Li4RhSi2Tc [P-4m2] by DFT-r2SCAN → formation energy -0.47 eV/atom
CsP2Ta [I-42d] by DFT-r2SCAN → formation energy -0.48 eV/atom
AuSiY [P-6m2] by DFT-r2SCAN → formation energy -0.91 eV/atom
actinium chloride [P6_3/m] by r²SCAN+rVV10 → formation energy -2.96 eV/atom
HNbSe6W2 [Cm] by optB86b-vdW → formation energy -0.62 eV/atom
CeF6Hg3Se2 [P-3m1] by r²SCAN+D4 → formation energy -2.14 eV/atom
anticotunnite magnesium silicide by DFT-r2SCAN → formation energy -0.12 eV/atom; vs expt.: Mg2Si (cubic, Fm-3m): formation enthalpy -63.59 kJ/mol
Li2PtTe [F-43m] by r²SCAN+rVV10 → formation energy -0.66 eV/atom
PtSSi [Pmn2_1] by DFT-r2SCAN → formation energy -0.79 eV/atom
P3SSn4 [Pm-3m] by DFT-r2SCAN → formation energy -0.09 eV/atom
Ge2OSr [R3m] by DFT-r2SCAN → formation energy -1.42 eV/atom
RbAu [I41/amd] by DFT-r2SCAN → formation energy -0.31 eV/atom
Rb13S2 [R-3] by DFT-r2SCAN → formation energy -0.43 eV/atom
CdInPS [Pmn2_1] by DFT-HSE06 → formation energy -0.54 eV/atom
Li4CuBeSi2 [P-6m2] by DFT-r2SCAN → formation energy -0.23 eV/atom
Au4Ba [Cmcm] by DFT-PBE → formation energy -0.48 eV/atom
P4PdS3 [I-43m] by r²SCAN+rVV10 → formation energy -0.20 eV/atom
AgS2Tm [Pmma] by r²SCAN+rVV10 → formation energy -1.42 eV/atom
NiSbSr [I4_1md] by DFT-r2SCAN → formation energy -0.71 eV/atom
CaSnN2 [R-3m] by DFT-r2SCAN → formation energy -0.59 eV/atom
Cd2LaO6Sb [P2_1] by DFT-r2SCAN → formation energy -2.07 eV/atom
Cu4SnTi [F-43m] by r²SCAN+rVV10 → formation energy -0.05 eV/atom
ZrTi6Nb [R3m] by DFT-r2SCAN → formation energy 0.10 eV/atom
F12Hg3Ta2 [C2/m] by DFT-HSE06 → formation energy -2.75 eV/atom